{"formula": "Cs₂RbCo(CN)₆", "sg": "P2₁/c", "case": "(001) surface plane, a half-occupied layer of Cs₂N₂ termination above C", "xc": "r²SCAN", "offset of occupied surface levels above the VB edge [eV]": 0.22, "mean in-plane tensile surface stress [N/m]": 0.0}
{"formula": "BaMoO₃(SeO₃)", "sg": "P2₁/c", "case": "missing O atom (V_O), site 4e at 0.11 0.61 0.0", "xc": "HSE06", "remark": "further charges may be stable; From another starting structure this defect rearranged the whole cell, so a lower form exists, its energies are upper limits, and its levels may be wrong", "E(+/2+) - E_VBM [eV]": 1.98, "E_CBM - E(+/2+) [eV]": 2.44, "E(0/+) - E_VBM [eV]": 2.48, "donor ionization energy (0/+) [eV]": 1.95}
{"formula": "β-Si₃N₄", "case": "pair made of interstitial O and Al replacing Si (Oᵢ–Al_Si)", "xc": "HSE06", "remark": "the host may rearrange around O_i(-2)", "binding energy of the complex (Fermi level in the middle of the gap, > 0 is attractive) [eV]": -0.43}
{"formula": "C₂₄H₂₂Na₂O₁₂P₄", "sg": "P-1", "case": "(001) surface plane, Na termination above O", "xc": "r2SCAN+rVV10", "surface energy [J m-2]": 0.46}